orthorhombic ScRuPdZn (Pmmm)
functional: r2SCAN
stiffness coefficient c11: 224 GPa
stiffness coefficient c12: 114 GPa
stiffness coefficient c13: 133 GPa
stiffness coefficient c22: 248 GPa
stiffness coefficient c23: 110 GPa
stiffness coefficient c33: 233 GPa

hexagonal CoGa₂Al₆ (P6̄2m)
functional: r2SCAN
average volume of cobalt atoms by Bader partitioning: 29.7 Å³
average volume of gallium atoms by Bader partitioning: 25.5 Å³
average volume of aluminum atoms by Bader partitioning: 10.0 Å³